First-principles data

MACE-MPA-0 (machine-learned potential) run on Pb₃S₂Se [P-3m1] finished: single-crystal elastic constant C44 = 34.50 GPa, Voigt-Reuss-Hill Poisson ratio ν_VRH = 0.286, longitudinal wave speed c_L in a polycrystal = 3.246 km/s, transverse elastic wave velocity in the polycrystal = 1.778 km/s, Debye temperature from elastic wave velocities = 193.8 K
vdW-DF2 run on LiInO₂ [P4/mmm] finished: single-crystal elastic constant C44 = -8.84 GPa
SevenNet-0 (machine-learned potential) run on Ag₂TaNbO₆ [R3] finished: single-crystal elastic constant C44 = 14.76 GPa, Voigt-Reuss-Hill Poisson ratio ν_VRH = 0.426, longitudinal wave speed c_L in a polycrystal = 4.419 km/s, transverse elastic wave velocity in the polycrystal = 1.585 km/s, Debye temperature from elastic wave velocities = 229.8 K
PET-OMat-S (machine-learned potential) run on Ni₃SeO₆ [R3] finished: single-crystal elastic constant C44 = 74.09 GPa, Voigt-Reuss-Hill Poisson ratio ν_VRH = 0.282, longitudinal wave speed c_L in a polycrystal = 6.814 km/s, transverse elastic wave velocity in the polycrystal = 3.757 km/s, Debye temperature from elastic wave velocities = 577.6 K
PET-OMat-S+D3(BJ) (machine-learned potential) run on WMo₃S₈ [P-6m2] finished: single-crystal elastic constant C44 = 13.03 GPa, Voigt-Reuss-Hill Poisson ratio ν_VRH = 0.242
PET-OMAD-S (machine-learned potential) run on Y₃AlN₄ [P3m1] finished: single-crystal elastic constant C44 = 67.36 GPa, Voigt-Reuss-Hill Poisson ratio ν_VRH = 0.391, longitudinal wave speed c_L in a polycrystal = 5.517 km/s, transverse elastic wave velocity in the polycrystal = 2.334 km/s, Debye temperature from elastic wave velocities = 313.2 K
rigid-ion Morse (force field) run on MgZnO2 [P3m1] finished: single-crystal elastic constant C44 = 40.83 GPa, Voigt-Reuss-Hill Poisson ratio ν_VRH = 0.382, longitudinal wave speed c_L in a polycrystal = 6.484 km/s, transverse elastic wave velocity in the polycrystal = 2.837 km/s, Debye temperature from elastic wave velocities = 418.5 K
PET-OMat-S+D3(BJ) (machine-learned potential) run on ZrTiCo₂Sb₂ [P-4m2] finished: single-crystal elastic constant C44 = 67.08 GPa, Voigt-Reuss-Hill Poisson ratio ν_VRH = 0.264, longitudinal wave speed c_L in a polycrystal = 5.668 km/s, transverse elastic wave velocity in the polycrystal = 3.209 km/s, Debye temperature from elastic wave velocities = 410.4 K
PET-OMAD-S (machine-learned potential) run on Sn₂CGe [P-4m2] finished: single-crystal elastic constant C44 = 29.07 GPa, Voigt-Reuss-Hill Poisson ratio ν_VRH = 0.332, empirical Vickers hardness estimate = 4.441 GPa, longitudinal wave speed c_L in a polycrystal = 4.337 km/s, transverse elastic wave velocity in the polycrystal = 2.176 km/s, Debye temperature from elastic wave velocities = 261.2 K
PET-OMat-S (machine-learned potential) run on MnFePt3Ni3 [P-4m2] finished: single-crystal elastic constant C44 = 109.5 GPa, Voigt-Reuss-Hill Poisson ratio ν_VRH = 0.294, longitudinal wave speed c_L in a polycrystal = 4.614 km/s, transverse elastic wave velocity in the polycrystal = 2.491 km/s, Debye temperature from elastic wave velocities = 350.3 K
PET-OMat-S (machine-learned potential) run on MgCd₃Zn₂S₆ [P3m1] finished: single-crystal elastic constant C44 = 18.51 GPa, Voigt-Reuss-Hill Poisson ratio ν_VRH = 0.335, longitudinal wave speed c_L in a polycrystal = 4.609 km/s, transverse elastic wave velocity in the polycrystal = 2.296 km/s, Debye temperature from elastic wave velocities = 267.4 K
PET-OMAD-S (machine-learned potential) run on Ta2Nb3C5 [R-3m] finished: single-crystal elastic constant C44 = 182.6 GPa, Voigt-Reuss-Hill Poisson ratio ν_VRH = 0.286, longitudinal wave speed c_L in a polycrystal = 6.695 km/s, transverse elastic wave velocity in the polycrystal = 3.664 km/s, Debye temperature from elastic wave velocities = 547.0 K
LDA run on PdPt3 [Pm-3m] finished: single-crystal elastic constant C44 = 107.5 GPa, Voigt-Reuss-Hill Poisson ratio ν_VRH = 0.383, longitudinal wave speed c_L in a polycrystal = 4.521 km/s, transverse elastic wave velocity in the polycrystal = 1.967 km/s, Debye temperature from elastic wave velocities = 270.8 K
PET-OMat-S (machine-learned potential) run on MoMnCdAl₉ [P-6m2] finished: single-crystal elastic constant C44 = 2.30 GPa, Voigt-Reuss-Hill Poisson ratio ν_VRH = 0.430
PET-OMat-S (machine-learned potential) run on Sn₃Ge₂ [P4/mbm] finished: single-crystal elastic constant C44 = 18.10 GPa, Voigt-Reuss-Hill Poisson ratio ν_VRH = 0.391, longitudinal wave speed c_L in a polycrystal = 3.090 km/s, transverse elastic wave velocity in the polycrystal = 1.305 km/s, Debye temperature from elastic wave velocities = 150.9 K
Stillinger-Weber (force field) run on Zn₃STe₂ [I-4m2] finished: single-crystal elastic constant C44 = 32.09 GPa, Voigt-Reuss-Hill Poisson ratio ν_VRH = 0.331, longitudinal wave speed c_L in a polycrystal = 4.690 km/s, transverse elastic wave velocity in the polycrystal = 2.358 km/s, Debye temperature from elastic wave velocities = 267.5 K